Simulation summary

single-silanol-terminated (101) surface of α-cristobalite SiO₂ with a hydroxyl density of 4.9 nm⁻², etch step (*O)SiCl3 + Cl2(g) → *OCl + SiCl4(g) (Cl2 breaking the last Si-O back bond; once the site has reacted with 2 HCl), 1.63 nm² cell
functional: RPBE//r²SCAN+rVV10
remark: not checked against measurements
reactant adsorption energy (negative if bound): 0.17 eV
ΣE(isolated products) − ΣE(isolated reactants): 0.83 eV
final-state energy relative to the separated reactants (products still adsorbed): 1.03 eV
energy required to desorb the volatile reaction product: -0.19 eV

(2×1) Si(100) with one hydrogen atom chemisorbed on each atom of the surface dimers, etch step (*Si)2(*SiH)Si(OH) + H2O2(g) → (*Si)(*SiH)Si(OH)2 + *Si(OH) (H2O2 breaking the Si-Si back bond), 1.18 nm² cell
functional: r²SCAN+rVV10
remark: not checked against measurements
reactant adsorption energy (negative if bound): -0.50 eV
product energy relative to the separated reactants: -4.39 eV